Relaxed structures from a DFT study of Mg on Al's site at the Al core of the 30° Shockley partial in AlP (F-43m)

They can include metastable forms and reference structures, such as a clean host or a free molecule. Learned potentials proposed many of the starting structures, and made any amorphous part.

The defect in the dipole's cell (Al287MgP288, charge +3), relaxed in r2SCAN:
576
Lattice="20.7067 -18.9869 0.9243 19.6401 18.9869 -0.847 0 0 15.4947" pbc="T T T"
P 12.065 9.073 -0.353
Al 27.74 9.876 -0.304
P 16.6 5.923 -0.19
Al 18.839 6.705 -0.155
Al 25.539 6.72 -0.201
P 18.814 9.075 -0.184
P 25.517 9.08 -0.221
Al 14.316 9.855 -0.25
Al 21.05 9.861 -0.176
P 14.341 12.239 -0.242
P 21.053 12.232 -0.157
Al 16.594 13.021 -0.172
Al 23.284 13.02 -0.182
P 21.158 2.754 -0.059
Al 16.667 3.556 -0.117
Al 23.374 3.551 -0.074
P 23.32 5.917 -0.148
P 16.654 15.401 -0.106
P 23.306 15.39 -0.118
Al 18.911 16.204 -0.074
Al 14.697 0.404 0.05
P 12.534 -0.443 0.13
P 19.061 -0.398 0.07
P 25.744 -0.416 0.13
Al 21.285 0.389 0.071
Al 27.917 0.432 0.093
P 16.964 -3.551 0.2
P 23.7 -3.568 0.221
Al 19.192 -2.765 0.176
Al 12.557 -2.816 0.271
Al 25.933 -2.788 0.264
P 28.287 -6.724 0.391
Al 10.36 -6.072 0.441
P 10.397 -3.749 0.447
P 30.544 -3.502 0.399
Al 30.53 -5.913 0.48
P 8.102 -6.759 0.566
Al 5.882 -2.794 0.67
Al 32.824 -2.797 0.717
P 5.93 -0.412 0.802
P 33.057 -0.393 0.948
Al 3.774 0.428 0.899
P 39.789 -0.405 0.987
Al 37.579 0.407 1.021
P 4.087 2.781 1.142
Al 6.365 3.547 1.217
Al 33.368 3.654 1.342
P 6.418 5.919 1.324
P 33.36 5.997 1.422
Al 31.08 0.65 1.481
Al 8.68 6.672 1.506
P 9.252 -0.592 1.606
P 11.03 2.713 1.61
P 31.122 2.937 1.585
Al 28.871 6.787 1.622
P 28.869 9.134 1.626
Al 10.939 9.875 1.564
Al 13.27 3.543 1.731
P 13.215 5.914 1.657
P 26.667 5.947 1.737
Al 15.462 6.702 1.733
P 15.447 9.077 1.698
Al 17.692 9.86 1.749
Al 24.398 9.864 1.723
P 24.395 12.23 1.741
P 17.798 2.761 1.844
Al 26.694 3.588 1.799
P 19.965 5.917 1.792
Al 22.195 6.707 1.786
P 22.169 9.074 1.76
P 17.708 12.236 1.766
Al 19.95 13.025 1.788
Al 22.241 16.205 1.843
P 24.5 2.759 1.875
Al 20.029 3.549 1.865
P 20.001 15.4 1.855
P 15.728 -0.396 2.041
P 22.417 -0.409 2.028
Al 11.358 0.384 1.983
Al 17.949 0.397 2.006
Al 24.622 0.396 2.036
P 18.093 -16.21 2.08
Al 20.337 -15.41 2.057
P 20.394 -13.04 2.148
P 20.327 -3.559 2.121
Al 15.854 -2.763 2.14
Al 22.557 -2.778 2.138
P 29.123 -0.393 2.079
Al 22.638 -12.253 2.165
Al 15.957 -12.216 2.196
P 15.945 -9.857 2.235
P 22.656 -9.88 2.201
Al 18.18 -9.075 2.196
P 18.152 -6.709 2.188
P 24.894 -6.722 2.232
Al 20.386 -5.928 2.179
P 13.636 -3.566 2.23
P 27.107 -3.557 2.231
Al 24.901 -9.101 2.25
Al 13.678 -5.933 2.264
Al 27.138 -5.944 2.304
Al 9.224 -2.895 2.297
Al 29.353 -2.784 2.291
P 29.406 -9.922 2.393
Al 11.469 -9.091 2.368
P 11.456 -6.736 2.403
P 31.663 -6.713 2.442
Al 6.981 -5.977 2.512
Al 33.922 -5.955 2.606
P 6.997 -3.614 2.559
Al 7.241 0.395 2.613
P 33.968 -3.56 2.662
Al 36.247 -2.791 2.754
P 2.743 -0.406 2.844
P 36.411 -0.408 2.926
Al 0.538 0.407 2.881
Al 34.237 0.459 2.931
P 7.544 2.715 3.139
P 34.404 2.804 3.261
Al 32.251 6.764 3.386
Al 9.826 3.455 3.483
Al 29.974 3.677 3.546
P 9.819 5.85 3.47
P 30.01 6.012 3.536
P 12.065 9.072 3.521
Al 12.063 6.681 3.572
Al 14.315 9.859 3.622
Al 27.745 9.898 3.572
P 14.336 12.245 3.628
P 14.407 2.753 3.707
P 27.819 2.793 3.747
P 16.594 5.914 3.685
P 23.322 5.923 3.727
Al 18.834 6.703 3.719
Al 25.539 6.729 3.675
P 18.815 9.075 3.69
P 25.523 9.091 3.654
Al 21.052 9.865 3.698
P 21.065 12.238 3.716
Al 16.59 13.021 3.7
Al 23.3 13.032 3.691
P 21.163 2.758 3.815
Al 16.654 3.544 3.761
Al 23.377 3.558 3.801
P 16.642 15.401 3.764
P 23.355 15.409 3.753
Al 18.898 16.201 3.797
P 19.091 -0.402 3.942
Al 14.54 0.394 3.942
Al 21.302 0.393 3.949
P 21.433 -16.209 3.988
Al 17.01 -15.393 4.03
Al 23.685 -15.413 4.01
P 12.28 -0.407 4.049
P 25.78 -0.412 3.989
Al 27.955 0.449 3.975
P 17.045 -13.027 4.121
P 23.751 -13.043 4.104
Al 19.287 -12.238 4.091
P 19.292 -9.869 4.13
Al 21.533 -9.087 4.134
P 21.514 -6.714 4.123
Al 17.035 -5.926 4.127
P 16.982 -3.56 4.072
P 23.705 -3.563 4.094
Al 19.204 -2.769 4.051
Al 25.941 -2.786 4.141
Al 26.002 -12.264 4.176
P 26.031 -9.885 4.199
Al 14.831 -9.08 4.184
P 14.807 -6.719 4.184
Al 23.755 -5.939 4.155
Al 12.493 -2.771 4.15
P 12.603 -9.877 4.27
Al 28.281 -9.111 4.307
P 28.29 -6.716 4.264
Al 10.305 -5.908 4.323
P 10.257 -3.506 4.335
P 30.554 -3.497 4.28
P 8.094 -6.729 4.442
Al 30.535 -5.914 4.354
Al 5.957 -2.79 4.539
Al 32.835 -2.798 4.598
P 6.224 -0.415 4.629
Al 3.96 0.395 4.745
P 33.068 -0.395 4.841
P 39.737 -0.407 4.858
Al 37.537 0.412 4.889
P 4.119 2.764 5.006
Al 6.385 3.538 5.073
Al 33.37 3.664 5.235
P 6.428 5.914 5.186
P 33.361 6.004 5.309
Al 31.106 0.647 5.412
Al 8.684 6.675 5.372
Al 10.94 9.877 5.437
P 10.986 2.683 5.51
P 31.127 2.935 5.474
P 13.204 5.897 5.534
Al 28.877 6.771 5.487
P 28.872 9.12 5.489
Al 13.246 3.519 5.614
P 26.669 5.945 5.608
Al 15.454 6.693 5.605
P 15.443 9.071 5.568
P 22.166 9.073 5.634
Al 17.689 9.858 5.621
Al 24.394 9.862 5.598
P 17.707 12.235 5.636
P 24.389 12.226 5.62
P 17.802 2.761 5.714
P 24.502 2.757 5.748
Al 20.03 3.551 5.737
Al 26.694 3.588 5.684
P 19.965 5.918 5.665
Al 22.193 6.707 5.66
Al 19.951 13.026 5.657
P 20.004 15.401 5.718
Al 22.244 16.21 5.701
Al 17.954 0.396 5.849
Al 20.33 -15.406 5.931
P 15.741 -0.403 5.851
P 22.434 -0.407 5.903
Al 24.645 0.395 5.907
P 18.083 -16.208 5.953
P 20.389 -13.037 6.021
Al 22.633 -12.245 6.039
P 20.331 -3.557 6.001
Al 15.853 -2.769 5.995
Al 22.562 -2.776 6.015
P 29.132 -0.391 5.959
Al 15.959 -12.213 6.075
P 15.945 -9.854 6.116
P 22.655 -9.874 6.074
Al 18.182 -9.073 6.073
Al 24.901 -9.098 6.126
P 18.154 -6.707 6.067
P 24.896 -6.719 6.106
Al 13.68 -5.942 6.12
Al 20.388 -5.926 6.056
P 13.636 -3.576 6.061
P 27.111 -3.555 6.107
Al 11.239 0.374 6.067
Al 11.469 -9.1 6.206
P 11.457 -6.747 6.205
Al 27.14 -5.943 6.181
Al 29.357 -2.786 6.173
P 29.408 -9.92 6.263
P 31.664 -6.71 6.318
Al 6.974 -5.983 6.4
Al 9.196 -2.889 6.399
Al 33.924 -5.955 6.482
P 6.975 -3.625 6.473
P 33.972 -3.561 6.541
Al 36.251 -2.791 6.633
P 2.766 -0.398 6.644
Al 0.554 0.408 6.705
Al 7.118 0.417 6.702
P 36.417 -0.409 6.81
Al 34.246 0.458 6.83
P 7.505 2.751 7.034
P 9.207 -0.582 7.078
P 34.408 2.803 7.144
P 9.811 5.864 7.344
Al 32.245 6.79 7.269
Al 9.802 3.475 7.37
Al 29.978 3.682 7.441
P 30.01 6.018 7.411
Al 12.06 6.684 7.446
P 12.065 9.075 7.394
Al 27.738 9.877 7.439
Al 25.536 6.72 7.55
P 25.516 9.08 7.526
Al 14.317 9.856 7.494
P 14.342 12.239 7.498
P 14.431 2.757 7.577
P 27.824 2.794 7.626
Al 16.666 3.557 7.631
P 16.599 5.924 7.557
P 23.318 5.918 7.599
Al 18.838 6.706 7.593
P 18.813 9.076 7.564
Al 21.049 9.862 7.573
P 21.052 12.233 7.591
Al 16.595 13.022 7.573
Al 23.283 13.021 7.566
P 16.656 15.402 7.637
P 23.305 15.391 7.629
P 21.158 2.755 7.688
Al 23.374 3.553 7.676
Al 18.913 16.205 7.668
P 19.062 -0.398 7.815
Al 14.696 0.404 7.797
Al 21.286 0.389 7.817
P 21.439 -16.209 7.852
Al 17.012 -15.391 7.91
Al 23.693 -15.415 7.869
P 16.964 -3.551 7.946
Al 19.192 -2.765 7.923
P 12.533 -0.443 7.877
P 25.792 -0.411 7.863
Al 27.968 0.451 7.869
P 17.048 -13.027 7.997
P 23.754 -13.044 7.968
Al 26.008 -12.273 8.043
Al 19.288 -12.238 7.968
P 19.296 -9.869 8.004
Al 21.535 -9.086 8.009
P 21.518 -6.714 7.997
Al 17.026 -5.92 8.002
Al 23.758 -5.937 8.031
P 23.711 -3.562 7.968
Al 12.557 -2.816 8.018
Al 25.947 -2.785 8.02
P 26.033 -9.891 8.071
P 12.585 -9.843 8.146
Al 14.823 -9.068 8.061
P 14.793 -6.705 8.06
P 28.29 -6.718 8.14
Al 28.282 -9.113 8.18
Al 10.359 -6.072 8.187
Al 30.535 -5.913 8.231
P 10.396 -3.75 8.194
P 30.555 -3.497 8.159
P 8.101 -6.759 8.311
Al 5.881 -2.793 8.418
Al 32.838 -2.797 8.477
P 5.929 -0.411 8.549
Al 3.773 0.428 8.644
P 33.07 -0.397 8.722
P 39.8 -0.404 8.718
Al 37.595 0.412 8.75
P 4.087 2.782 8.888
Al 6.365 3.547 8.964
Al 33.37 3.661 9.12
P 6.418 5.919 9.071
P 33.361 6.004 9.179
Al 31.122 0.652 9.336
Al 8.68 6.673 9.252
Al 10.939 9.876 9.312
P 9.251 -0.592 9.354
P 11.03 2.713 9.357
P 31.127 2.942 9.365
P 13.215 5.915 9.404
Al 28.871 6.787 9.359
P 15.446 9.078 9.445
P 28.87 9.133 9.362
Al 13.27 3.543 9.478
P 19.965 5.917 9.539
P 26.669 5.943 9.481
Al 15.461 6.703 9.48
Al 22.194 6.707 9.535
P 22.169 9.074 9.507
Al 17.691 9.862 9.497
Al 24.397 9.865 9.471
P 17.706 12.238 9.513
P 24.394 12.23 9.488
Al 19.948 13.027 9.535
P 17.798 2.761 9.591
P 24.503 2.757 9.619
Al 20.029 3.55 9.612
Al 26.698 3.583 9.569
P 19.999 15.402 9.601
Al 22.239 16.206 9.59
Al 11.358 0.384 9.73
P 18.095 -16.207 9.826
Al 20.338 -15.407 9.802
P 15.728 -0.396 9.787
P 22.428 -0.408 9.764
Al 17.949 0.398 9.752
Al 24.636 0.394 9.773
P 20.396 -13.038 9.894
Al 22.64 -12.252 9.911
Al 15.958 -12.213 9.95
P 22.658 -9.878 9.947
Al 18.182 -9.073 9.944
P 18.153 -6.708 9.935
Al 20.387 -5.926 9.926
P 20.329 -3.558 9.866
Al 15.854 -2.763 9.886
Al 22.559 -2.777 9.885
P 29.138 -0.387 9.851
P 15.946 -9.854 9.983
Al 24.903 -9.1 9.998
P 24.897 -6.72 9.98
Al 13.678 -5.933 10.011
P 13.636 -3.565 9.976
P 27.115 -3.553 9.986
Al 9.223 -2.895 10.044
P 29.406 -9.922 10.139
Al 11.469 -9.09 10.115
P 11.456 -6.736 10.149
Al 27.141 -5.941 10.057
Al 29.365 -2.781 10.06
P 31.664 -6.712 10.194
Al 6.98 -5.976 10.259
P 6.996 -3.613 10.306
Al 33.926 -5.964 10.35
P 33.982 -3.58 10.405
Al 7.239 0.395 10.361
Al 36.253 -2.788 10.499
P 2.743 -0.406 10.589
Al 0.537 0.407 10.624
P 36.468 -0.409 10.651
Al 34.296 0.443 10.703
P 7.543 2.714 10.886
P 34.413 2.802 11.024
Al 32.247 6.774 11.144
Al 9.825 3.455 11.23
P 9.818 5.85 11.217
Al 29.981 3.706 11.342
P 30 6.04 11.271
Al 12.062 6.68 11.32
P 12.064 9.071 11.269
Al 27.747 9.896 11.315
P 16.594 5.915 11.432
Al 25.544 6.727 11.422
P 18.814 9.076 11.438
P 25.524 9.09 11.399
Al 14.314 9.857 11.371
Al 21.052 9.865 11.446
P 14.336 12.24 11.377
Al 16.588 13.022 11.449
Al 23.299 13.033 11.439
P 14.408 2.754 11.454
P 27.828 2.781 11.5
Al 16.655 3.544 11.508
Al 23.38 3.555 11.549
P 23.325 5.921 11.473
Al 18.834 6.703 11.467
P 21.063 12.239 11.464
P 16.641 15.401 11.514
P 23.353 15.409 11.501
Al 18.896 16.201 11.546
P 21.164 2.757 11.56
P 21.432 -16.209 11.734
P 19.095 -0.401 11.685
P 25.763 -0.415 11.726
Al 14.541 0.394 11.69
Al 21.307 0.392 11.689
Al 17.008 -15.392 11.782
Al 23.684 -15.414 11.756
Al 19.29 -12.237 11.839
P 16.982 -3.558 11.818
P 23.7 -3.567 11.839
Al 19.205 -2.768 11.796
P 12.281 -0.407 11.796
Al 27.947 0.426 11.775
P 17.052 -13.025 11.87
P 23.751 -13.044 11.851
Al 26.002 -12.265 11.922
P 19.294 -9.868 11.877
P 26.031 -9.887 11.946
Al 14.833 -9.075 11.933
Al 21.533 -9.087 11.881
P 14.809 -6.715 11.93
P 21.512 -6.716 11.87
Al 17.036 -5.924 11.874
Al 23.752 -5.942 11.903
Al 12.493 -2.771 11.897
Al 25.934 -2.787 11.892
P 12.604 -9.868 12.017
P 28.292 -6.719 12.013
P 30.567 -3.489 12.042
Al 28.282 -9.111 12.053
Al 10.305 -5.908 12.07
Al 30.535 -5.901 12.105
P 10.257 -3.505 12.082
P 8.095 -6.731 12.186
Al 5.956 -2.791 12.287
Al 32.873 -2.785 12.343
P 6.22 -0.416 12.378
Al 3.955 0.394 12.494
P 33.204 -0.446 12.556
P 39.749 -0.409 12.607
Al 37.551 0.407 12.639
P 4.117 2.763 12.754
Al 6.383 3.536 12.821
P 6.426 5.912 12.933
Al 33.346 3.685 12.99
P 33.379 6.027 13.058
Al 8.683 6.673 13.119
Mg 31.118 0.607 13.15
P 31.129 3.017 13.225
Al 28.877 6.782 13.235
P 28.87 9.131 13.236
Al 10.938 9.876 13.184
P 10.986 2.683 13.257
P 13.203 5.896 13.282
P 15.443 9.071 13.318
Al 24.396 9.861 13.344
Al 13.246 3.518 13.362
Al 26.7 3.582 13.43
P 19.966 5.917 13.411
P 26.671 5.943 13.354
Al 15.454 6.693 13.354
Al 22.196 6.706 13.406
P 22.168 9.072 13.38
Al 17.689 9.858 13.37
P 17.706 12.235 13.385
P 24.39 12.225 13.366
Al 19.949 13.026 13.405
P 17.803 2.761 13.461
P 24.503 2.756 13.495
Al 20.032 3.549 13.483
P 20.002 15.402 13.468
Al 22.242 16.209 13.45
P 15.743 -0.402 13.598
P 22.424 -0.409 13.648
Al 17.958 0.397 13.594
Al 24.634 0.391 13.65
P 18.088 -16.212 13.701
Al 20.329 -15.409 13.68
P 20.328 -3.557 13.747
Al 15.854 -2.768 13.743
P 29.028 -0.437 13.737
P 20.389 -13.04 13.769
Al 15.968 -12.2 13.822
Al 22.632 -12.25 13.786
P 22.651 -9.88 13.821
Al 18.186 -9.068 13.82
P 18.155 -6.703 13.815
Al 20.388 -5.926 13.803
P 13.637 -3.574 13.808
Al 22.558 -2.777 13.76
Al 11.239 0.374 13.815
P 15.952 -9.843 13.863
Al 24.896 -9.107 13.873
P 24.884 -6.733 13.853
Al 27.126 -5.961 13.927
Al 13.681 -5.939 13.867
P 27.085 -3.588 13.853
Al 29.314 -2.776 13.914
P 29.407 -9.923 14.011
Al 11.469 -9.095 13.954
P 11.458 -6.742 13.953
P 31.663 -6.714 14.065
Al 6.976 -5.986 14.147
Al 9.197 -2.89 14.146
Al 33.923 -5.962 14.234
P 6.975 -3.628 14.22
P 33.976 -3.578 14.297
Al 36.248 -2.791 14.383
P 2.763 -0.399 14.397
Al 0.548 0.406 14.462
Al 7.118 0.416 14.45
Al 34.266 0.431 14.529
P 36.445 -0.414 14.572
P 9.207 -0.583 14.825
P 7.504 2.751 14.782
P 34.411 2.786 14.876
Al 32.241 6.795 15.008
Al 9.802 3.474 15.118
Al 29.982 3.71 15.147
P 9.81 5.864 15.092
P 29.999 6.046 15.171
Al 12.06 6.684 15.193
P 14.432 2.757 15.324
P 27.828 2.792 15.372
P 21.438 -16.211 15.602
Al 23.692 -15.417 15.618
Al 17.005 -15.398 15.654
P 17.05 -13.031 15.743
P 23.753 -13.046 15.717
Al 19.288 -12.241 15.715
P 21.514 -6.718 15.745
Al 17.026 -5.918 15.749
Al 26.007 -12.276 15.791
P 19.294 -9.872 15.752
P 26.031 -9.895 15.819
Al 14.824 -9.066 15.807
Al 21.533 -9.089 15.757
P 14.793 -6.703 15.808
Al 23.752 -5.942 15.777
P 12.586 -9.837 15.894
Al 28.281 -9.118 15.928
